DFT results

r²SCAN+U predicts that rhombohedral Pu7GeCl12 (space group R-3) has a local magnetic moment on Ge of -0.17 Bohr magnetons. r2SCAN predicts that orthorhombic ScMg2Ag2 (space group Cmmm) has an intensity reflection coefficient at 450 nm of 61 %, an intensity reflection coefficient at 550 nm of 58 %, an intensity reflection coefficient at 633 nm of 56 % and an intensity reflection coefficient at 650 nm of 56 %. r²SCAN + SOC gives C15H10ClNOS2 (space group P-1) an energy separation of the spin-split valence bands of 0.00 meV, a valence-band spin-splitting strength α_v of 0.00 eV Å, a conduction-band spin splitting Δ_c of 0.00 meV and a spin-splitting parameter α of the conduction band of 0.00 eV Å. r2SCAN predicts that monoclinic AgZn4Ga5 (space group C2/m) has an ε_2 at 0.5 eV excluding the intraband (Drude) term of 186, an ε_2 at 0.75 eV excluding the intraband (Drude) term of 102, an ε_2 at 1 eV excluding the intraband (Drude) term of 67, an ε_2 at 1.25 eV excluding the intraband (Drude) term of 47, an ε_2 at 1.5 eV excluding the intraband (Drude) term of 37 and an ε_2 at 2 eV excluding the intraband (Drude) term of 29. r2SCAN predicts that tetragonal ordered Mg0.25Zn0.75Al3 (space group P4/mmm) has a density of states at the Fermi level of 0.38 per eV per atom. r2SCAN predicts that Ba2SiO4 (space group Pnma) has a m_e* along b of 0.66 m_e, an electron effective mass m_e* along the a direction of 0.74 m_e and a c-axis electron effective mass of 0.84 m_e. r²SCAN+rVV10 predicts that Tl3ThNp2Te6 (space group C2/m) has a Te 5s PDOS at E_F (states/eV/Te atom) of 0.003 and a Te 5p PDOS at E_F (states/eV/Te atom) of 0.049. r2SCAN gives cubic Nb3Zn (space group Pm-3n) (remark: metallic, and in good metals electrons carry most of the heat) a ratio of bulk to shear moduli (K/G) of 3.04, a longitudinal wave velocity of 5.37 km/s, a transverse wave speed c_T of 2.57 km/s, a Debye velocity of 2.89 km/s, a Debye characteristic temperature of 334 K and a minimal lattice thermal conductivity (k_min) of 0.88 W/m-K. r2SCAN gives tetragonal BaMg2ZnGa (space group I4mm) an absolute value of eQV_zz/h at the magnesium nucleus of 3.72 MHz, a highest Mg NQR frequency of 1.10 MHz, a V_zz at the Zn nucleus of -2.22 ×10²¹ V/m², a Zn-site field-gradient asymmetry parameter of 0.00, an absolute value of eQV_zz/h at the zinc nucleus of 6.56 MHz and a highest Zn NQR frequency of 1.97 MHz. r2SCAN predicts that KRaY(BO3)2 (space group R3m) has a volume of 14.2 Å³/atom. r2SCAN predicts that trigonal La2NiSiI2 (space group P3m1) has a r²SCAN bandgap excluding SOC of 0.30 eV. r2SCAN predicts that monoclinic MgP4O11 (magnesium ultraphosphate) (space group P21/c) has a stiffness matrix element C11 of 60.7 GPa, a stiffness matrix element C12 of 15.4 GPa, a stiffness matrix element C13 of 16.9 GPa, a stiffness matrix element C22 of 118 GPa, a stiffness matrix element C23 of 40.1 GPa and a stiffness matrix element C33 of 126 GPa. r2SCAN predicts that tetragonal Hf2ZrBi (space group P4/mmm) has a mean net atomic charge of Hf from Bader analysis of 0.35 e, a mean net atomic charge of Zr from Bader analysis of 0.59 e and a mean net atomic charge of Bi from Bader analysis of -1.30 e. r²SCAN+rVV10 gives Fr4InSbCl12 (space group P4/mmm) an average Bader volume of Fr of 39.9 Å^3, an average Bader volume of In of 13.5 Å^3, an average Bader volume of Sb of 12.2 Å^3 and an average Bader volume of Cl of 31.6 Å^3. r2SCAN gives orthorhombic YSc2Al (space group Immm) an unscreened Drude plasma energy of 2.89 eV, an unscreened plasma energy (minimum over polarisation directions) of 2.49 eV, an energy of the lowest plasmon mode of 12.93 eV, a Q_LSP (−ε′/ε″) at 633 nm of 0.03, a solar absorptance at zero transmittance of 45 % and a visible light transmittance of a 10 nm film of 26 %. r2SCAN gives orthorhombic ScTiNi (space group Pnma) a magnetic moment per atom of 0.00 μ_B/atom.